Simulation summary

the reaction Al(Me-amd)(CH3)2* → Al(Me-amd)(CH3)* + CH3* on Ru(0001) (Me-amd: N,N'-dimethylacetamidinate) was studied in rev-vdW-DF2 (remark: this method missed its lab check), where its ETS relative to the gas-phase reactant equals -2.60 eV.
Within r²SCAN+rVV10//rev-vdW-DF2, the reaction MoOBr4* → MoBr4* + O* on Mo(111) (remark: the same calculation in rev-vdW-DF2 missed its lab check; only an estimate, as no saddle converged; a reactant or product has no intact minimum) is found to have an ETS relative to the gas-phase reactant of -7.89 eV.
the reaction HCl* → Cl* + H* on Rh(111) precovered with 7.0 Cl per nm² (1.01 nm² cell) was studied in RPBE//rev-vdW-DF2 (remark: any barrier to entering the layer is left out), where its ETS relative to the gas-phase reactant equals 0.87 eV.
Within RPBE//rev-vdW-DF2, the surface reaction Si(CH3)3(OC(CF3)(CHC(CF3)(O)))(ads) → Si(CH3)2(OC(CF3)(CHC(CF3)(O)))(ads) + CH3(ads) on Ir(111) is found to have an ETS relative to the gas-phase reactant of 2.10 eV.
bond scission in Al(CH3)2Cl* forming Al(CH3)2* + Cl* on Al-terminated θ-CuAl2(001) after preadsorption of 21.9 Cu atoms nm⁻² (1.46 nm² of surface per periodic cell) was studied in rev-vdW-DF2 (remark: this method missed its lab check on clean surfaces' barriers; the layer has a lower arrangement that the search missed; the barrier may be too high, as the path starts above the reactants' lowest state; the surface itself rearranges; counts from the reactant's rearranged layer; the top may be too high, as its layer is in a higher form than the reactant's; the layer is metastable), where its ETS relative to the gas-phase reactant equals -0.93 eV and its transition-state energy relative to that on the clean surface, both referenced to the gas phase equals -0.01 eV.